Computed values

r2SCAN + transition-state theory with r2SCAN vibrations gives monoclinic Mo3Al8 (C2/m, No. 12) (Al-rich by 0.2 at.%, β = 101°) (remark: this method missed its lab check on diffusion in compounds; a lower path may exist; uses lower magnetic states in which it wasn't relaxed) an E_a of the net-transport (non-tracer) diffusivity of Mo along a at 300 °C of 4.85 eV, a log10 D_Mo (cm²/s) at 100 °C, ∥ a, net transport, not tracer of -67.5, a log10 D_Mo (cm²/s) at 300 °C, ∥ a, net transport, not tracer of -44.6, a log10 D_Mo (cm²/s) at 400 °C, ∥ a, net transport, not tracer of -38.3, an Arrhenius prefactor of the a-axis net-transport (non-tracer) diffusivity of Mo of 0.01 cm²/s and an activation volume ΔV* of the net-transport diffusion coefficient of Mo along a (not the tracer coefficient) of 0.97 atomic volumes.